| crystal | space group | system | functional | remark | result |
|---|---|---|---|---|---|
| hexagonal neodymium beryllium chromium sulfide Nd3BeCrS7 | #173 | temperature: 600 K | DFT-r2SCAN | - | lattice thermal conductivity (a) 1.0 W/(m K); lattice thermal conductivity (b) 1.0 W/(m K); lattice thermal conductivity (c) 2.0 W/(m K) |
| orthorhombic magnesium aluminum tantalum nitride Mg2AlTaN4 | #31 | temperature: 600 K | DFT-r2SCAN | - | frequency below which heat is carried in 100 nm grains (50%) 100 cm-1; frequency below which heat is carried in 100 nm grains (90%) 312 cm-1 |
| monoclinic Sb2OTe2 | #12 | electrons | HSE06 with spin–orbit coupling | - | Seebeck coefficient at 300 K (doping 1e+18 per cm³) -506 μV/K; Seebeck coefficient at 300 K (doping 1e+19 per cm³) -311 μV/K; Seebeck coefficient at 300 K (doping 1e+20 per cm³) -126 μV/K; Seebeck coefficient at 300 K (doping 1e+21 per cm³) -11 μV/K |
| YZnAsO | P4/nmm | - | r²SCAN with spin–orbit coupling | - | undoped Seebeck coefficient (900 K) 180 μV/K |
| InAl4S7 | Pmn21 | - | DFT-r2SCAN | - | mean on site force constant (In) 79 N/m; mean on site force constant (Al) 207 N/m; mean on site force constant (S) 153 N/m |
| triclinic silver palladium tin fluoride Ag2PdSnF8 | #2 | holes | r²SCAN with spin–orbit coupling | The undoped crystal's own electrons and holes change the coefficient by 10 μV/K or more up to 10¹⁸ per cm³ at 900 K, and the second set's often at heavier doping and lower temperature too. Those values hang on the gap, and on giving electrons and holes the same relaxation time. r2SCAN usually makes a gap too narrow. HSE06 gives these bands a gap of 2.94 eV; The holes are so heavy that they may hop rather than move in bands, which the calculation assumes | highest power factor over relaxation time (300 K) 17 ×10¹⁰ W/(m K² s); highest power factor over relaxation time (600 K) 21 ×10¹⁰ W/(m K² s); highest power factor over relaxation time (900 K) 20 ×10¹⁰ W/(m K² s) |
| monoclinic barium aluminum arsenide BaAl2As2 | #14 | - | r²SCAN and r²SCAN+rVV10 | - | highest polar longitudinal frequency 384 cm-1 |
| Mg4TeSe2S | P-4m2 | - | r²SCAN+rVV10 and r²SCAN | - | strongest Raman line 326 cm-1; strongest Raman line percent of area 39; strongest Raman line efficiency 51 ×10⁻⁹ per cm per sr; total Raman efficiency 130 ×10⁻⁹ per cm per sr; mean electronic permittivity 4.38 |
| cubic intermetallic Y3Au3Bi4 | #220 | - | r²SCAN+rVV10 and r²SCAN | signs depend on the cell's orientation | piezoelectric strain coefficient (d14) -19.2 pC/N |
| trigonal InGeS3 | #162 | - | r²SCAN+rVV10 and r²SCAN | - | electron Frohlich coupling 0.596; electron polaron binding 19 meV; electron polaron mass 0.22 m_e; hole Frohlich coupling 1.75; hole polaron binding 57 meV; hole polaron mass 2.1 m_e |
| monoclinic scandium tantalum oxide ScTaO4 | #14 | - | DFT-r2SCAN | - | vibrational free energy (50 K) 69 meV/atom; vibrational free energy (100 K) 68 meV/atom; vibrational free energy (200 K) 59 meV/atom; vibrational free energy (298 K) 44 meV/atom; vibrational free energy (600 K) -38 meV/atom; vibrational free energy (1000 K) -203 meV/atom |
| orthorhombic Mg2ZnSe2S | #36 | electrons | r²SCAN with spin–orbit coupling | - | Seebeck coefficient at 600 K (doping 1e+18 per cm³) -387 μV/K; Seebeck coefficient at 600 K (doping 1e+19 per cm³) -198 μV/K; Seebeck coefficient at 600 K (doping 1e+20 per cm³) -63 μV/K |
| trigonal lithium samarium copper phosphide LiSmCu2P2 | #164 | holes | DFT-HSE06 | - | highest power factor over relaxation time (300 K) 4.8 ×10¹⁰ W/(m K² s); highest power factor over relaxation time (600 K) 16 ×10¹⁰ W/(m K² s); highest power factor over relaxation time (900 K) 29 ×10¹⁰ W/(m K² s) |
| hexagonal zinc tungsten molybdenum nitride Zn2WMoN4 | #187 | - | DFT-r2SCAN | - | largest shear thickness coupling k2 0.2 %; largest clamped film e31f 0.45 C/m²; largest harvesting figure 0.62 GPa |
| rhombohedral intermetallic Hf2V3Co | #166 | - | DFT-r2SCAN | - | plasma energy (a) 2.6 eV; plasma energy (c) 3.0 eV |
| orthorhombic barium phosphide BaP10 | #36 | - | r²SCAN with spin–orbit coupling | - | undoped conductivity over relaxation time (a, 900 K) 0.0014 ×10¹⁸ per Ω m s; undoped conductivity over relaxation time (b, 900 K) 0.0013 ×10¹⁸ per Ω m s; undoped conductivity over relaxation time (c, 900 K) 0.0016 ×10¹⁸ per Ω m s |
| HfNi2Si2 | I4/mmm | - | DFT-r2SCAN | - | plasma energy (a) 4.8 eV; plasma energy (c) 6.7 eV |
| Ba2ZrTaS6 | P21/c | electrons | r²SCAN with spin–orbit coupling | The undoped crystal's own electrons and holes change the coefficient by 10 μV/K or more up to 10²¹ per cm³ at 300 K, up to 10²¹ at 600 K and up to 10²¹ at 900 K, and the second set's often at heavier doping and lower temperature too. Those values hang on the overlap, and on giving electrons and holes the same relaxation time. r2SCAN can close a real gap. HSE06 gives these bands no gap | Seebeck coefficient at 900 K (doping 1e+18 per cm³) -29 μV/K; Seebeck coefficient at 900 K (doping 1e+19 per cm³) -29 μV/K; Seebeck coefficient at 900 K (doping 1e+20 per cm³) -28 μV/K; Seebeck coefficient at 900 K (doping 1e+21 per cm³) -21 μV/K |
| CrP2Se6 | R3 | at 600 K | r²SCAN+rVV10 | - | frequency below which heat is carried in 100 nm grains (50%) 40 cm-1; frequency below which heat is carried in 100 nm grains (90%) 100 cm-1 |
| rhombohedral titanium ruthenium arsenide Ti2Ru3As2 | #160 | - | DFT-r2SCAN | - | mean on site force constant (Ti) 179 N/m; mean on site force constant (Ru) 225 N/m; mean on site force constant (As) 163 N/m |
| orthorhombic Al5Sb3Te3 | #25 | holes | r²SCAN with spin–orbit coupling | The undoped crystal's own electrons and holes change the coefficient by 10 μV/K or more up to 10¹⁸ per cm³ at 900 K, and the second set's often at heavier doping and lower temperature too. Those values hang on the gap, and on giving electrons and holes the same relaxation time. r2SCAN usually makes a gap too narrow. HSE06 gives these bands a gap of 1.43 eV | Seebeck coefficient at 900 K (doping 1e+18 per cm³) 590 μV/K; Seebeck coefficient at 900 K (doping 1e+19 per cm³) 424 μV/K; Seebeck coefficient at 900 K (doping 1e+20 per cm³) 229 μV/K; Seebeck coefficient at 900 K (doping 1e+21 per cm³) 62 μV/K |
| La2O2(SeO4) | C2/c | at 300 K | DFT-r2SCAN | - | frequency below which heat is carried in 100 nm grains (50%) 76 cm-1; frequency below which heat is carried in 100 nm grains (90%) 300 cm-1 |
| KTbGeS4 | P21 | - | r²SCAN+rVV10 | - | vibrational free energy (50 K) 36 meV/atom; vibrational free energy (100 K) 32 meV/atom; vibrational free energy (200 K) 13 meV/atom; vibrational free energy (298 K) -16 meV/atom; vibrational free energy (600 K) -146 meV/atom; vibrational free energy (1000 K) -378 meV/atom |
| tetragonal copper mercury aluminum sulfide CuHg2AlS4 | #82 | temperature: 300 K | DFT-r2SCAN | - | cubic forces at classical thermal displacements percent of harmonic 24; four phonon percent of heat carrying phonons scattering 37; tunnelling percent of conductivity 13 |